With r2SCAN+rVV10, we obtain for antipolar orthorhombic (Pbca) ZrO2 where Mo fills 12.5% and charge-compensating vacancies fill 6.25% of the cation sites (stress-free, Zr26Mo4O64 SQS supercell, one configuration) (remark: not checked against measurements) an energy relative to the polar Pca21 phase of 17.5 meV per formula unit.
Calculations on monoclinic (P21/c) Hf0.5Zr0.5O2 with Lu on 6.25% of the cation sites and compensating vacancies on 1.56% of the O sites (stress-free, one quasi-random Hf15Zr15Lu2O63 cell) with PBEsol (remark: not checked against measurements) yield an energy relative to the polar Pca21 phase of -49.4 meV per formula unit.
Calculations on antipolar orthorhombic Pbca ZrO2 with cation fractions of 12.5% lanthanum and 12.5% tantalum (stress-free, Zr24La4Ta4O64 SQS supercell, one configuration) with r2SCAN+rVV10 (remark: not checked against measurements; the polar phase is strongly distorted) yield an energy relative to the polar Pca21 phase of 1.5 meV per formula unit.
Calculations on m-Hf0.5Zr0.5O2 (space group P21/c) with substitutional Y at 12.5% and Ce at 6.25% of cation sites plus charge-compensating vacancies at 3.12% of O sites (stress-free, Hf13Zr13Y4Ce2O62 SQS supercell, one configuration) with HSE06 on r2SCAN+rVV10 geometries (remark: not checked against measurements; the polar phase is strongly distorted; a more distorted form of the stress-free polar phase is lower; the monoclinic phase is strongly distorted) yield an energy relative to the polar Pca21 phase of -25.0 meV per formula unit.
With HSE06 on r2SCAN+rVV10 geometries, we obtain for HfO2 + 6.25 at.% Mg (cation basis), orthorhombic Pbca, antipolar, with 3.12% of O sites empty to balance the dopant charge (stress-free, Hf30Mg2O62 SQS supercell, one configuration) (remark: not checked against measurements) an energy relative to the polar Pca21 phase of -4.7 meV per formula unit.
With HSE06 on r2SCAN+rVV10 geometries, we obtain for P21/c Hf0.5Zr0.5O2 with 18.8% of the cations replaced by Sb, charge-balanced by O vacancies at 4.69% site concentration (stress-free, Hf13Zr13Sb6O61 SQS supercell, one configuration) (remark: not checked against measurements) an energy relative to the polar Pca21 phase of -23.3 meV per formula unit.
With PBEsol, we obtain for antipolar orthorhombic (Pbca) Hf0.5Zr0.5O2 where Mo fills 12.5% and charge-compensating vacancies fill 6.25% of the cation sites (stress-free, Zr14Hf12Mo4O64 SQS supercell, one configuration) (remark: not checked against measurements) an energy relative to the polar Pca21 phase of 2.3 meV per formula unit.
With LDA, we obtain for antipolar orthorhombic (Pbca) ZrO2 with Te on 6.25% of the cation sites (stress-free, one quasi-random Zr30Te2O64 cell) (remark: not checked against measurements) an energy relative to the polar Pca21 phase of -5.3 meV per formula unit.
Calculations on 6.25 cat.% Y + 3.12 cat.% Ce co-doped tetragonal ZrO2 (P42/nmc) with compensating O vacancies on 1.56% of O sites (stress-free, Zr29Y2CeO63 SQS supercell, one configuration) with r2SCAN (remark: the same calculation in r2SCAN+rVV10 missed its lab check) yield an energy relative to the polar Pca21 phase of 1.9 meV per formula unit.
With r2SCAN+rVV10, we obtain for m-HfO2 (space group P21/c) with substitutional Al at 3.12% and Sc at 3.12% of cation sites plus charge-compensating vacancies at 1.56% of O sites (stress-free, Hf30AlScO63 SQS supercell, one configuration) (remark: not checked against measurements) an energy relative to the polar Pca21 phase of -45.0 meV per formula unit.
Calculations on antipolar orthorhombic (Pbca) HfO2 with Pb on 6.25% of the cation sites and compensating vacancies on 3.12% of the O sites (stress-free, one quasi-random Hf30Pb2O62 cell) with PBEsol (remark: not checked against measurements) yield an energy relative to the polar Pca21 phase of -16.9 meV per formula unit.
With LDA, we obtain for m-ZrO2 (P21/c) with Ge on 6.25% of cation sites, layered dopant ordering in contiguous cation planes normal to the polar-phase c axis (fully relaxed Zr30Ge2O64 supercell) (remark: not checked against measurements) an energy relative to the polar Pca21 phase of -36.2 meV per formula unit.
Calculations on antipolar orthorhombic ZrO2 (space group Pbca) in which lanthanum and gallium substitute for 6.25% and 6.25% of the cations, respectively, and 3.12% of the oxygen sites are left empty to compensate (stress-free, Zr28La2Ga2O62 SQS supercell, one configuration) with HSE06 on r2SCAN+rVV10 geometries (remark: not checked against measurements; the polar phase is strongly distorted) yield an energy relative to the polar Pca21 phase of 8.5 meV per formula unit.
Calculations on P21/c HfO2 with 18.8% of the cations replaced by Al, charge-balanced by O vacancies at 4.69% site concentration (stress-free, Hf26Al6O61 SQS supercell, one configuration) with r2SCAN (remark: not checked against measurements; the polar phase is strongly distorted) yield an energy relative to the polar Pca21 phase of -92.1 meV per formula unit.
With r2SCAN+rVV10, we obtain for Gd/Nb co-doped tetragonal HfO2 (P42/nmc) with 6.25% Gd and 6.25% Nb on the cation sites (stress-free, Hf28Gd2Nb2O64 SQS supercell, one configuration) (remark: this method missed its lab check; the tetragonal cell is distorted, and is tetragonal only on average) an energy relative to the polar Pca21 phase of 47.6 meV per formula unit.
With r2SCAN+rVV10, we obtain for m-ZrO2 (space group P21/c) with substitutional Al at 12.5% and Ge at 6.25% of cation sites plus charge-compensating vacancies at 3.12% of O sites (stress-free, Zr26Al4Ge2O62 SQS supercell, one configuration) (remark: not checked against measurements; the polar phase is strongly distorted) an energy relative to the polar Pca21 phase of -74.9 meV per formula unit.
Calculations on t-HfO2:Dy (P42/nmc) with 6.25% Dy on the cation sublattice and 1.56% charge-compensating V_O on the O sublattice (stress-free, Hf30Dy2O63 SQS supercell, one configuration) with r2SCAN (remark: the same calculation in r2SCAN+rVV10 missed its lab check; the tetragonal cell has distorted in this method) yield an energy relative to the polar Pca21 phase of 38.7 meV per formula unit.
With r2SCAN+rVV10, we obtain for antipolar orthorhombic (Pbca) Hf0.5Zr0.5O2 with Ta on 3.12% of the cation sites and N on 1.56% of the anion sites (stress-free, one quasi-random Zr16Hf15TaO63N cell) (remark: not checked against measurements) an energy relative to the polar Pca21 phase of -14.8 meV per formula unit.
Calculations on non-polar orthorhombic Hf0.5Zr0.5O2 (space group Pbcn) co-doped with 3.12 cat.% Lu and 3.12 cat.% Ta (stress-free, Hf15Zr15LuTaO64 SQS supercell, one configuration) with r2SCAN (remark: not checked against measurements) yield an energy relative to the polar Pca21 phase of 40.4 meV per formula unit.
With r2SCAN, we obtain for Nb,N-codoped t-Hf0.5Zr0.5O2 (P42/nmc) with 12.5% Nb on the cation sublattice and 6.25% N on the anion sublattice (stress-free, Hf14Zr14Nb4O60N4 SQS supercell, one configuration) (remark: the same calculation in r2SCAN+rVV10 missed its lab check) an energy relative to the polar Pca21 phase of 40.8 meV per formula unit.
With HSE06 on r2SCAN+rVV10 geometries, we obtain for antipolar orthorhombic (Pbca) Hf0.5Zr0.5O2 with Gd on 6.25% of the cation sites and F on 3.12% of the anion sites (stress-free, one quasi-random Hf15Zr15Gd2O62F2 cell) (remark: not checked against measurements) an energy relative to the polar Pca21 phase of -7.3 meV per formula unit.
With r2SCAN+rVV10, we obtain for HfO2 + 6.25 at.% Ni (cation basis), orthorhombic Pbca, antipolar, with 3.12% of O sites empty to balance the dopant charge (stress-free, Hf30Ni2O62 SQS supercell, one configuration) (remark: not checked against measurements) an energy relative to the polar Pca21 phase of -12.4 meV per formula unit.
With LDA, we obtain for non-polar orthorhombic HfO2 (space group Pbcn) co-doped with 6.25 cat.% Y and 6.25 cat.% Nb (stress-free, Hf28Y2Nb2O64 SQS supercell, one configuration) (remark: not checked against measurements) an energy relative to the polar Pca21 phase of 119.5 meV per formula unit.
With r2SCAN, we obtain for m-Hf0.5Zr0.5O2 (space group P21/c) with substitutional Al at 6.25% and Ge at 3.12% of cation sites plus charge-compensating vacancies at 1.56% of O sites (stress-free, Zr15Hf14Al2GeO63 SQS supercell, one configuration) (remark: not checked against measurements) an energy relative to the polar Pca21 phase of -38.7 meV per formula unit.
Calculations on antipolar orthorhombic (Pbca) Hf0.5Zr0.5O2 with Sr on 9.38% of the cation sites and compensating vacancies on 4.69% of the O sites (stress-free, one quasi-random Zr15Hf14Sr3O61 cell) with HSE06 on r2SCAN+rVV10 geometries (remark: not checked against measurements) yield an energy relative to the polar Pca21 phase of -24.2 meV per formula unit.
With r2SCAN+rVV10, we obtain for HfO2 + 6.25 at.% Mn (cation basis), orthorhombic Pbca, antipolar, with 3.12% of O sites empty to balance the dopant charge (stress-free, Hf30Mn2O62 SQS supercell, one configuration) (remark: not checked against measurements) an energy relative to the polar Pca21 phase of -18.0 meV per formula unit.
With HSE06 on r2SCAN+rVV10 geometries, we obtain for Ce-doped t-Hf0.5Zr0.5O2 (P42/nmc, 9.38% Ce on cation sites) (stress-free, Zr15Hf14Ce3O64 SQS supercell, one configuration) (remark: the same calculation in r2SCAN+rVV10 missed its lab check) an energy relative to the polar Pca21 phase of 34.9 meV per formula unit.
With PBEsol, we obtain for non-polar orthorhombic (Pbcn) HfO2 with Y on 6.25% of the cation sites, compensating vacancies on 1.56% of the O sites and uncompensated vacancies on 1.56% of the O sites (stress-free, one quasi-random Hf30Y2O62 cell) (remark: not checked against measurements; an electronic state is unsure) an energy relative to the polar Pca21 phase of 85.7 meV per formula unit.
Calculations on non-polar orthorhombic (Pbcn) HfO2 with Ce on 6.25% of the cation sites, with the dopants filling adjacent cation planes in turn, normal to the polar phase's b axis (fully relaxed Hf30Ce2O64 supercell) with LDA (remark: not checked against measurements) yield an energy relative to the polar Pca21 phase of 119.3 meV per formula unit.
Calculations on non-polar orthorhombic (Pbcn) HfO2 with Sn on 6.25% of the cation sites (stress-free, one quasi-random Hf30Sn2O64 cell) with r2SCAN+rVV10 (remark: not checked against measurements) yield an energy relative to the polar Pca21 phase of 41.8 meV per formula unit.
With PBEsol, we obtain for antipolar orthorhombic (Pbca) ZrO2 with Ce on 12.5% of the cation sites, with the dopants filling adjacent cation planes in turn, normal to the polar phase's a axis (stress-free, Zr28Ce4O64 cell) (remark: not checked against measurements) an energy relative to the polar Pca21 phase of -6.0 meV per formula unit.
Calculations on Hf0.5Zr0.5O2:Gd,F (P21/c monoclinic) with 3.12% cation-site Gd and 1.56% anion-site F (stress-free, Zr16Hf15GdO63F SQS supercell, one configuration) with r2SCAN+rVV10 (remark: not checked against measurements) yield an energy relative to the polar Pca21 phase of -34.7 meV per formula unit.